DFT results

When hexagonal WAl₂ (P6₄22) is calculated with r2SCAN meta-GGA, the density of states within about 0.2 eV of the Fermi energy is 0.698 states/eV per atom.

When rorisite (CaFCl) (P4/nmm) (+2.4% biaxial strain in the (001) plane) is calculated with PET-OMAD-S (machine-learned potential), the strain energy Es is 4.547 meV atom⁻¹ and the half-trace of the in-plane stress tensor (compression negative) is 1.802 GPa.

We ran HISS on triclinic C₁₈H₁₀Cl₂ (P1̄) (P = 3 GPa) and found that its computed VBM–CBM gap is 1.68 eV.

When rhombohedral Mn₂Fe₃Pd₃ (R3̄m) is calculated with r2SCAN meta-GGA (remark: not the ground state), the formation energy per atom is -0.07 eV per atom.

When tetragonal Y₂Co₅P₂ (P4/mmm) (+3% (001) biaxial strain) is calculated with HSE06 hybrid DFT, the computed VBM–CBM gap is 0.00 eV.

When KBiHf2O6 (R3) is calculated with PET-MAD-S 1.6 (machine-learned potential), the stiffness matrix element C44 is 74.40 GPa, the ν_VRH is 0.234, the longitudinal sound velocity vl (polycrystalline) is 5.054 km/s, the transverse sound velocity vt of the polycrystalline aggregate is 2.978 km/s and the θD from elastic constants is 407.4 K.

When KZrCl3 (P63/mmc) is calculated with r2SCAN meta-GGA, the atomic volume is 26.4 A^3/atom.

We ran r2SCAN meta-GGA on monoclinic Mg₂Pd₅Ag₃Au₂ (Cm) (P = 5 GPa) and found that its density of states within about 0.4 eV of the Fermi energy is 0.327 states/eV per atom.

When tetragonal RhCu₃Al₄ (P4/mmm) is calculated with MACE-MPA-0 (machine-learned potential), the min. optical phonon freq. at Γ (imag. as negative) is 84.46 cm-1.

We ran DFT (PBEsol) on monoclinic Ni₂AuAgSb₄ (P2/m) and found that its density of states within about 0.2 eV of the Fermi energy is 0.375 states/eV per atom, its Hill shear modulus is 31.22 GPa, its VRH Young's modulus is 85.06 GPa, its ν_VRH is 0.362, its longitudinal sound velocity vl (polycrystalline) is 3.905 km/s and its transverse sound velocity vt of the polycrystalline aggregate is 1.816 km/s.

We ran AM05 on monoclinic Sr₄SbAsBr₂ (P2₁/m) and found that its CBM effective mass is 0.23 m0.

We ran DFT (PBEsol) on CrFeCo4Al2 (R-3m) and found that its density of states within about 0.2 eV of the Fermi energy is 0.595 states/eV per atom, its spin polarisation in the vicinity of the Fermi level is 94.40 %, its Hill shear modulus is 107.0 GPa, its VRH Young's modulus is 275.9 GPa, its stiffness matrix element C11 is 393.7 GPa and its stiffness matrix element C12 is 146.1 GPa.

When trigonal ordered SnW₀.₅Mo₀.₅S₄ (P3m1) is calculated with rev-vdW-DF2, the atomic volume is 20.1 A^3/atom.

When rhombohedral VRe (R3̄m) is calculated with HSE06 hybrid DFT (remark: doubtful: it includes the strain energy of another functional's geometry), the total energy with respect to the Imma structure is 412.0 meV atom⁻¹.

When orthorhombic Ca₂In (Cmc2₁) is calculated with HSE06 hybrid DFT (remark: doubtful), the density of states within about 0.2 eV of the Fermi energy is 0.317 states/eV per atom.

We ran DFT (PBEsol) on orthorhombic MnPd₁₁ (Immm) (FM spin arrangement) and found that its atomic volume is 14.5 A^3/atom.